Computed values

ωB97M-V//ωB97X-D3(BJ) gives the gas-phase dissociation VEtCl3 → VCl3 + C2H5 (remark: not checked against measurements) a dissociation energy at 0 K of 1.59 eV. CCSD(T)//ωB97X-D3(BJ) gives the gas-phase dissociation AsHMe → AsMe + H (remark: not checked against measurements) a dissociation energy at 0 K of 2.86 eV. ωB97M-V//ωB97X-D3(BJ) gives the removal of one iodine atom from an isolated CHBrI2 molecule to leave CHBrI (remark: not checked against measurements) a dissociation energy at 0 K of 1.86 eV. B2GP-PLYP-D3(BJ)//ωB97X-D3(BJ) predicts that the gas-phase dissociation Hf(NMe2)(OMe) → Hf(NMe2) + OCH3 (remark: not checked against measurements) has a dissociation energy at 0 K of 5.26 eV. ωB97M-V//ωB97X-D3(BJ) gives the removal of one hydrogen atom from an isolated CH2(SiCl3)2 molecule to leave SiCl3CHSiCl3 (parent molecule: bis(trichlorosilyl)methane) (remark: not checked against measurements) a dissociation energy at 0 K of 4.29 eV. ωB97M-V//ωB97X-D3(BJ) predicts that the gas-phase dissociation WH6 → WH5 + H (remark: not checked against measurements) has a dissociation energy at 0 K of 2.69 eV. PBE0-D3(BJ)//ωB97X-D3(BJ) predicts that the gas-phase dissociation AlMePh → AlPh + CH3 (remark: not checked against measurements) has a dissociation energy at 0 K of 1.97 eV. PBE0-D3(BJ)//ωB97X-D3(BJ) gives the removal of one hydrogen atom from an isolated HSCH2CH2SH molecule to leave HSCHCH2SH (parent molecule: 1,2-ethanedithiol) (remark: not checked against measurements) a dissociation energy at 0 K of 3.75 eV. PBE0-D3(BJ)//ωB97X-D3(BJ) predicts that the removal of one bromine atom from an isolated SeBr3 molecule to leave SeBr2 (remark: not checked against measurements) has a dissociation energy at 0 K of 0.93 eV. ωB97M-V//ωB97X-D3(BJ) gives the gas-phase dissociation SiF3(NHtBu) → SiF3 + NHtBu (remark: not checked against measurements) a dissociation energy at 0 K of 4.95 eV. B2GP-PLYP-D3(BJ)//ωB97X-D3(BJ) predicts that the removal of one fluorine atom from an isolated SbF3 molecule to leave SbF2 (remark: not checked against measurements) has a dissociation energy at 0 K of 4.93 eV. PBE0-D3(BJ)//ωB97X-D3(BJ) gives the gas-phase dissociation SnHMe → SnH + CH3 (remark: not checked against measurements) a dissociation energy at 0 K of 2.26 eV. B2GP-PLYP-D3(BJ)//ωB97X-D3(BJ) gives the removal of one chlorine atom from an isolated WFCl5 molecule to leave WFCl4 (remark: not checked against measurements) a dissociation energy at 0 K of 2.40 eV. ωB97M-V//ωB97X-D3(BJ) gives the gas-phase dissociation C6F12O → CF3CF2C(O)C(CF3)2 + F (parent molecule: perfluoro(2-methyl-3-pentanone)) (remark: not checked against measurements) a dissociation energy at 0 K of 4.44 eV. PBE0-D3(BJ)//ωB97X-D3(BJ) gives the gas-phase dissociation AlMe(Me-amd) → Al(Me-amd) + CH3 (Me-amd: N,N'-dimethylacetamidinato) (remark: not checked against measurements) a dissociation energy at 0 K of 2.13 eV. B2GP-PLYP-D3(BJ)//ωB97X-D3(BJ) predicts that the removal of one hydrogen atom from an isolated HCHO molecule to leave HCO (remark: not checked against measurements) has a dissociation energy at 0 K of 3.62 eV. PBE0-D3(BJ)//ωB97X-D3(BJ) gives the removal of one chlorine atom from an isolated LaCl3(OH2) molecule to leave LaCl2(OH2) (remark: not checked against measurements) a dissociation energy at 0 K of 5.45 eV. ωB97M-V//ωB97X-D3(BJ) gives the loss of NH2 from VO(NH2)2 to give VO(NH2) in the gas phase (remark: not checked against measurements; unsure, as CCSD(T) disagrees) a dissociation energy at 0 K of 3.96 eV. ωB97M-V//ωB97X-D3(BJ) gives the loss of SiH3 from Y(SiH3)Cl2 to give YCl2 in the gas phase (remark: not checked against measurements) a dissociation energy at 0 K of 2.51 eV. PBE0-D3(BJ)//ωB97X-D3(BJ) gives the gas-phase dissociation Zr(OtBu)3 → Zr(OtBu)2 + OtBu (remark: not checked against measurements) a dissociation energy at 0 K of 5.17 eV. PBE0-D3(BJ)//ωB97X-D3(BJ) predicts that the gas-phase dissociation TiCp2Cl → TiCpCl + Cp (remark: not checked against measurements) has a dissociation energy at 0 K of 3.57 eV. r²SCAN-D4//ωB97X-D3(BJ) gives the gas-phase dissociation Zr(vinyl)(OMe)3 → Zr(OMe)3 + C2H3 (remark: not checked against measurements) a dissociation energy at 0 K of 3.18 eV. ωB97M-V//ωB97X-D3(BJ) predicts that the gas-phase dissociation FeF2(CO) → FeF(CO) + F (remark: not checked against measurements) has a dissociation energy at 0 K of 5.01 eV. PBE0-D3(BJ)//ωB97X-D3(BJ) predicts that the loss of CO from RuBr2(CO)3 to give RuBr2(CO)2 in the gas phase (remark: not checked against measurements) has a dissociation energy at 0 K of 1.39 eV.